Task: estimate the r²SCAN+rVV10 result for C16H14CaN2O4 [C2/c, #15].
Answer: absolute value of the nuclear quadrupole coupling constant of nitrogen 4.44 MHz and highest zero-field quadrupole resonance frequency of the N nuclei 3.56 MHz

Q: What does r²SCAN give for GdO8P2Rb3 [P-3m1, #164]?
A: The 4p orbital population per Rb atom (occupied states) is 6.0, the normalized first moment of the occupied Rb 4p projected density of states about the VBM is -9.10 eV, the 5d orbital population per Gd atom (occupied states) is 1.2, the normalized first moment of the occupied Gd 5d projected density of states about the VBM is -3.71 eV, the 4f orbital population per Gd atom (occupied states) is 7.1 and the normalized first moment of the occupied Gd 4f projected density of states about the VBM is -2.43 eV.